Calculated properties

Formula & Case & Theory & Remark & Result \\
\hline
ZnO(0001) (wurtzite, hydroxylated, 5.6 bridging OH/nm²) & surface Zn atom (bonded to 4 O; 1.2 Å below the adsorbate-free surface's top heavy atom; one of 3 alike) beside the adsorbed product of the step O-H* + GaMe3 → O-GaMe2* + CH4, coverage 0.92 per nm² & r²SCAN on r²SCAN+rVV10 geometries & the slab has an unscreened polarization field; the product may have lower forms & atoms-in-molecules (AIM) charge on Zn in the ground state 1.29 e; final-state partial charge on Zn from Bader analysis, including the charge of the core hole 1.86 e; range of initial-state Zn 2p3/2 core-level shifts among like atoms (max − min) 0.34 eV \\
bare amorphous InGaZnO4 & surface Zn atom (bonded to 3 O, and to O of the adsorbate; 1.6 Å below the adsorbate-free surface's top heavy atom) beside intact adsorbed hexafluoroacetylacetone (enol), coverage 0.86 per nm² & r²SCAN on r²SCAN+rVV10 geometries & one small patch, and a learned potential made the glass; at best metastable, as a reacted form is lower; a bond of the surface opens & atoms-in-molecules (AIM) charge on Zn in the ground state 1.33 e; final-state partial charge on Zn from Bader analysis, including the charge of the core hole 1.93 e \\